DFT results

Compound & System & Functional & Remark & C_Q(¹⁷O) [MHz] \\
\hline
a-In-Zn-O (cation ratio In:Zn = 1:5) & O atom (bonded to 4 Zn; 2.48 Å from the defect) at an O vacancy with one H 2.2 Å away (charge -1; as H on metal; the missing O was bonded to 4 Zn; the metals nearest to the vacant site are Zn at 1.6 Å, Zn at 1.6 Å, Zn at 1.9 Å, Zn at 2.3 Å and Zn at 3.4 Å) & HSE06 on r2SCAN geometries & such values missed their lab check; a learned potential made the glass; it may ionize in a larger cell; metals trap two of the electrons, and in HSE06 such forms are almost never as stable as charge +1 & -1.52 \\
a-In-Ga-O (cation ratio In:Ga = 1:2) & O atom (bonded to 3 Ga at 1.86 to 2.00 Å), defect-free, quenched sample 6 & HSE06 on r2SCAN geometries & such values missed their lab check; a learned potential made the glass & 5.69 \\
amorphous In-Ga-Zn oxide (In:Ga:Zn = 2:1:1) & O atom (bonded to 3 In and 1 Ga at 1.92 to 2.36 Å), defect-free, quenched sample 8 & HSE06 on r2SCAN geometries & such values missed their lab check; a learned potential made the glass; the sign means little, as η is near 1 & 3.66 \\
a-In-Zn-O (cation ratio In:Zn = 2:1) & O atom (bonded to 2 In and 2 Zn; 3.59 Å from the defect) at an O vacancy (charge +2; the missing O was bonded to 2 In and 1 Zn; nearest metals In at 2.1 Å, Zn at 2.4 Å, In at 3.0 Å, Zn at 3.0 Å and In at 3.2 Å) & HSE06 on r2SCAN geometries & such values missed their lab check; a learned potential made the glass; includes a lasting rearrangement of the glass & 2.38 \\
amorphous In-Ga-Zn oxide (In:Ga:Zn = 2:1:3) & O atom (bonded to 2 Ga and 1 Zn; to 1 Ga and 2 Zn without the defect; 2.78 Å from the defect) at an O vacancy with one H 2.2 Å away (charge -1; as H on metal; the missing O was bonded to 1 Ga and 2 Zn; the metals nearest to the vacant site are In at 1.6 Å, In at 1.8 Å, Ga at 2.5 Å, Zn at 2.6 Å and Zn at 3.2 Å) & HSE06 on r2SCAN geometries & such values missed their lab check; a learned potential made the glass; the structure isn't a minimum in HSE06; metals trap two of the electrons, and in HSE06 such forms are almost never as stable as charge +1; includes a lasting rearrangement of the glass & 5.40 \\
amorphous In-Ga-Zn oxide (In:Ga:Zn = 3:2:1) & O atom (bonded to 2 In and 1 Zn; 2.42 Å from the defect) at an O vacancy holding one H (charge +1; as H on metal; the missing O was bonded to 1 Ga and 3 Zn; nearest metals Ga at 1.8 Å, Zn at 2.1 Å, Zn at 2.4 Å, Zn at 2.5 Å and In at 3.2 Å) & HSE06 on r2SCAN geometries & such values missed their lab check; a learned potential made the glass & 4.82 \\
a-In-Zn-O (cation ratio In:Zn = 5:1) & O atom (bonded to 1 In and 3 Zn; 3.27 Å from the defect) at an O vacancy (charge 0; the missing O was bonded to 3 In and 1 Zn; nearest metals In at 2.0 Å, In at 2.2 Å, In at 2.5 Å, Zn at 3.3 Å and In at 3.5 Å) & HSE06 on r2SCAN geometries & such values missed their lab check; a learned potential made the glass; it may ionize in a larger cell & 2.99 \\
amorphous mixed oxide of indium, gallium and zinc in the atomic proportions 2:3:1 & O atom (bonded to 1 In and 2 Ga; 2.83 Å from the defect) at interstitial H (charge -1; as a hydroxyl; nearest metals Ga at 2.4 Å, Ga at 2.5 Å, In at 2.6 Å, Ga at 2.8 Å and In at 3.2 Å) & LAK on r2SCAN geometries & such values missed their lab check; a learned potential made the glass; the structure isn't a minimum in HSE06; metals trap two of the electrons, and in HSE06 such forms are almost never as stable as charge +1 & 4.58 \\
amorphous In-Ga oxide (In:Ga = 3:1) & O atom (bonded to 4 In at 2.17 to 2.25 Å), defect-free, quenched sample 7 & HSE06 on r2SCAN geometries & such values missed their lab check; a learned potential made the glass; the sign means little, as η is near 1 & 1.58 \\
a-In-Zn-O (cation ratio In:Zn = 1:1) & O atom (bonded to 1 In and 3 Zn; 3.05 Å from the defect) at interstitial H (charge -1; as H on metal; nearest metals Zn at 1.6 Å, In at 1.9 Å, Zn at 2.2 Å, In at 3.2 Å and In at 3.2 Å) & HSE06 on r2SCAN geometries & such values missed their lab check; a learned potential made the glass; usually not the lowest form at this charge; the sign means little, as η is near 1 & -0.95 \\
a-In-Ga-O (cation ratio In:Ga = 1:1) & O atom (bonded to 2 In and 1 Ga at 1.79 to 2.14 Å), defect-free, quenched sample 5 & HSE06 on r2SCAN geometries & such values missed their lab check; a learned potential made the glass & 5.32 \\
a-Ga-Zn-O (cation ratio Ga:Zn = 1:2) & O atom (bonded to 4 Zn; 3.81 Å from the defect) at an O vacancy (charge +2; the missing O was bonded to 1 Ga and 2 Zn; nearest metals Zn at 2.4 Å, Ga at 2.4 Å, Zn at 3.0 Å, Zn at 3.2 Å and Zn at 3.5 Å) & HSE06 on r2SCAN geometries & such values missed their lab check; a learned potential made the glass & 4.62 \\